Calculated properties

Ta2Co in I4/mcm, Pb substituting for Co, 1 in 8 by HSE06 => substitution energy 1.86 eV
LaZn₂GaGe in Cmme, Sb incorporated on the Ge sublattice, 1 in 6 by PET-OMat-S (machine-learned potential) => substitution energy 0.41 eV
GeAs₂Te₄ in R3̄m, Cu incorporated on the Ge sublattice, 1 in 4 by r2SCAN+rVV10 => substitution energy 0.34 eV
antifluorite Mg₂Ge, Br incorporated on the Ge sublattice, 1 in 16 by MACE-MPA-0 (machine-learned potential) => substitution energy 0.40 eV
CuAu-ordered CuInS2 in P-4m2, Bi substituting for S, 1 in 16 by LDA (remark: doubtful: it includes the strain energy of another functional's geometry) => substitution energy 2.46 eV
TiIrSi in Pnma, W incorporated on the Ti sublattice, 1 in 8 by optB86b-vdW (remark: doubtful: it includes the strain energy of another functional's geometry) => substitution energy 1.64 eV
Ge₂Se₃ in R3̄m, P incorporated on the Se sublattice (6-fold site), 1 in 21 by rVV10 => substitution energy 0.79 eV
Hf₃Zr₂C₂N₃ in Cm, Cl incorporated on the C sublattice (next to 3 Hf and 3 Zr), 1 in 6 by PBEsol => substitution energy 1.46 eV
CaBiS₂Br in C2/m, O incorporated on the S sublattice (4-fold site), 1 in 12 by OFR2 (remark: doubtful: it includes the strain energy of another functional's geometry) => substitution energy -1.11 eV
TlMnAlF₆ in P312, O incorporated on the F sublattice, 1 in 18 by HSE06 => substitution energy 2.58 eV
Ti4GaGe7 in C2, Pb substituting for Ge (site 1 of 5), 1 in 28 by HSE06 => substitution energy 1.64 eV
Ca₂Nb₃O₈ in C2/m, Sb incorporated on the Nb sublattice (site 2 of 2), 1 in 6 by HSE06 (remark: doubtful: it includes the strain energy of another functional's geometry) => substitution energy 4.18 eV
Ba₂Si in P31m, Ga incorporated on the Si sublattice (3-fold site), 1 in 9 by MACE-MPA-0 (machine-learned potential) => substitution energy 0.31 eV
Mg₂Pd₅P₂ in P4/mmm, Au incorporated on the Pd sublattice (14-fold site), 1 in 20 by MACE-MPA-0 (machine-learned potential) => substitution energy 0.31 eV
Ba₃SrNb₂O₉ in P3̄m1, Si incorporated on the O sublattice (6-fold site), 1 in 18 by BLYP (remark: doubtful: it includes the strain energy of another functional's geometry) => substitution energy 8.12 eV
Mg₂CdSe₃ in Cc, P incorporated on the Se sublattice (site 2 of 3), 1 in 18 by r2SCAN+rVV10 (remark: doubtful: it includes the strain energy of another functional's geometry) => substitution energy 2.98 eV
Rh2CuGe in Fm-3m, Ir substituting for Rh, 1 in 16 by PET-OMat-S (machine-learned potential) => substitution energy 0.55 eV
orthorhombic AgCNS in Pnnm, Mo substituting for Ag, 1 in 8 by PBEsol => substitution energy 2.30 eV
Nb₂WAlC₂ in P3m1, Cr incorporated on the W sublattice (3-fold site), 1 in 8 by PET-OMat-S (machine-learned potential) => substitution energy -0.11 eV
ordered HgSe₀.₂₅Te₀.₇₅ in Pmn2₁, Cl incorporated on the Se sublattice, 1 in 4 by mBEEF (remark: doubtful: it includes the strain energy of another functional's geometry) => substitution energy -0.44 eV
LiLuS2 in R-3m, As substituting for S, 1 in 14 by PBEsol+D3 (remark: doubtful: it includes the strain energy of another functional's geometry) => substitution energy 3.53 eV
PbSn₃Se₄ in Cmmm, S incorporated on the Se sublattice (next to 1 Pb and 5 Sn), 1 in 16 by PBEsol => substitution energy 0.04 eV
wurtzite ZnSe in P6₃mc, C incorporated on the Se sublattice, 1 in 18 by r2SCAN+rVV10 => substitution energy 5.98 eV
TiS in P6̄m2, Cl incorporated on the S sublattice, 1 in 27 by HSE06 (remark: doubtful: it includes the strain energy of another functional's geometry) => substitution energy 1.65 eV
Sn₃Sb₂Se₆ in P3̄1m, Al incorporated on the Sn sublattice (site 2 of 2), 1 in 9 by PET-OMat-S (machine-learned potential) => substitution energy -0.04 eV
ordered PtS₀.₇₅Te₁.₂₅ in P3m1, I incorporated on the Te sublattice (site 2 of 5), 1 in 20 by optB88-vdW (remark: doubtful: it includes the strain energy of another functional's geometry) => substitution energy 0.28 eV
BaNbNiAs₂ in I4̄m2, P incorporated on the As sublattice, 1 in 10 by PBEsol => substitution energy -0.43 eV
AlB2-type TiB₂ in P6/mmm, Cl incorporated on the B sublattice, 1 in 16 by rev-vdW-DF2 (remark: doubtful: it includes the strain energy of another functional's geometry) => substitution energy 8.07 eV
tilasite (CaMgAsO₄F), P incorporated on the As sublattice, 1 in 4 by PBEsol => substitution energy -3.85 eV
In3AlAsSb3 in P3m1, Sn substituting for Al, 1 in 4 by r2SCAN+rVV10+SOC (remark: doubtful: it includes the strain energy of another functional's geometry) => substitution energy 0.67 eV
CaPd6Bi in P4/mmm, Ti substituting for Ca, 1 in 4 by optB88-vdW (remark: doubtful: it includes the strain energy of another functional's geometry) => substitution energy -0.23 eV
CrAg3Se4 in P-43m, Cd substituting for Ag, 1 in 12 by MACE-MPA-0 (machine-learned potential) => substitution energy -0.82 eV